{"compound": "MoO2Br2* + H* → MoO2Br* + HBr* on Mo(111)", "method": "r2SCAN+rVV10//rev-vdW-DF2", "remark": "the same calculation in rev-vdW-DF2 missed its lab check; probably too high; no saddle, and the path may rise further", "activation energy along the proposed path, from separately adsorbed reactants [eV]": 2.55}
{"compound": "reaction SiI* + H* → HI* + Si* on Si-terminated hexagonal MoSi2(10-11)", "method": "optB88-vdW//rev-vdW-DF2", "remark": "the same calculation in rev-vdW-DF2 missed its lab check; no saddle was found on the path", "activation energy along the proposed path, from separately adsorbed reactants [eV]": 1.64}
{"compound": "the reaction HI* + O* → OH* + I* on Si-terminated MnP-type RhSi(011) (axes b < a < c)", "method": "rev-vdW-DF2", "remark": "this method missed its lab check; probably too high; no saddle, as the path falls straight to the products; the top lies below the separated reactants or products", "activation energy along the proposed path, from separately adsorbed reactants [eV]": -0.03}
{"compound": "RhH(PF3)2* + H* → Rh(PF3)2* + H2* on Rh(111)", "method": "rev-vdW-DF2", "remark": "this method missed its lab check; a bond is so stretched that an adsorbate may be little more than its pieces; a ligand is bound by another atom than usual; the barrier may be far too high, as the path may not begin at the reactant's lowest pose; no saddle was found on the path", "activation energy along the proposed path, from separately adsorbed reactants [eV]": 1.06}
{"compound": "the reaction AlF* + H* → Al* + HF* on Al/Rh-terminated RhAl(110)", "method": "rev-vdW-DF2", "remark": "this method missed its lab check; no saddle was found on the path; the top lies below the separated reactants or products", "activation energy along the proposed path, from separately adsorbed reactants [eV]": 2.46}
{"compound": "reaction RuCl2(CO)3* + AlCl2* → RuCl(CO)3* + AlCl3* on the Al-terminated RuAl(100) surface", "method": "rev-vdW-DF2", "remark": "this method missed its lab check; no saddle, as the path falls straight to the products", "activation energy along the proposed path, from separately adsorbed reactants [eV]": 0.06}
{"compound": "Al(CH3)2_ads + RuOF4_ads → Al(CH3)2F_ads + RuOF3_ads over Ru(0001)", "method": "r2SCAN+rVV10//rev-vdW-DF2", "remark": "the same calculation in rev-vdW-DF2 missed its lab check; no saddle, as the path falls straight to the products; a reactant or product has no intact minimum; further bonds break past the saddle; the top lies below the separated reactants or products", "activation energy along the proposed path, from separately adsorbed reactants [eV]": -0.01}
{"compound": "elementary step *ZnBr + *H → *Zn + *HBr over W(110)", "method": "optB88-vdW//rev-vdW-DF2", "remark": "the same calculation in rev-vdW-DF2 missed its lab check; a lower path, on which other bonds change too, may exist; no saddle, and the path may rise further", "activation energy along the proposed path, from separately adsorbed reactants [eV]": 2.06}
{"compound": "the reaction H2O* + I* → HI* + OH* on Si-terminated NiSi2(111)", "method": "RPBE//rev-vdW-DF2", "remark": "a lower minimum lies just before the saddle; no saddle was found on the path; the top lies below the separated reactants or products", "activation energy along the proposed path, from separately adsorbed reactants [eV]": 0.17}
{"compound": "reaction Cu(Me-amd)* + O* → Cu* + CH3NC(CH3)(O)NCH3* on Cu(111)", "system": "Me-amd: N,N'-dimethylacetamidinate", "method": "optB88-vdW//rev-vdW-DF2", "remark": "the same calculation in rev-vdW-DF2 missed its lab check; no saddle was found on the path", "activation energy along the proposed path, from separately adsorbed reactants [eV]": 1.49}
{"compound": "elementary reaction Ta(NH2)Br2* + H* → Ta(NH2)Br* + HBr* on ε-TaN(10-11) with N termination", "method": "rev-vdW-DF2", "remark": "this method missed its lab check; no saddle, and the path may rise further", "activation energy along the proposed path, from separately adsorbed reactants [eV]": 3.16}
{"compound": "reaction ZrCl* + H* → Zr* + HCl* on Si-terminated ZrSi2(021) (axes c < a < b)", "method": "RPBE//rev-vdW-DF2", "remark": "probably too high; no saddle, and the path may rise further; the top lies below the separated reactants or products", "activation energy along the proposed path, from separately adsorbed reactants [eV]": 2.47}
{"compound": "*Al(CH3CH(CH2)CH3)3 + *ScI3 → *Al(CH3CH(CH2)CH3)3I + *ScI2 step over the Al–Sc-terminated Al3Sc (111) facet", "method": "rev-vdW-DF2", "remark": "this method missed its lab check; no saddle, and the path may rise further; the top lies below the separated reactants or products", "activation energy along the proposed path, from separately adsorbed reactants [eV]": 0.88}
{"compound": "formation of adsorbed H2 from IrH* and H*, leaving Ir*, on Al/Ir-terminated IrAl(110)", "method": "r2SCAN+rVV10//rev-vdW-DF2", "remark": "the same calculation in rev-vdW-DF2 missed its lab check; no saddle was found on the path", "activation energy along the proposed path, from separately adsorbed reactants [eV]": 1.36}